* Cu2Sb (P4/nmm), (001) surface, 12.3 Å film: r²SCAN+SOC density of states within about 0.2 eV of the Fermi energy 0.374 states/eV per atom
* MnFePdSi, (110)-oriented film, about 8 Å thick, with Cr for the outermost Fe: r2SCAN meta-GGA density of states within about 0.2 eV of the Fermi energy 0.510 states/eV per atom, spin polarization ratio near the Fermi energy -2.16 %, maximum local spin moment 4.028 Bohr magnetons
* (100) tetragonal Fe2As surface (No. 129), 5.4 Å film: DFT (PBEsol) density of states within about 0.2 eV of the Fermi energy 0.987 states/eV per atom, spin polarization ratio near the Fermi energy -39.73 %, maximum local spin moment 2.464 Bohr magnetons
* rhombohedral SnCSi6 (No. 160): DFT (PBEsol) (remark: doubtful) density of states within about 0.2 eV of the Fermi energy 0.104 states/eV per atom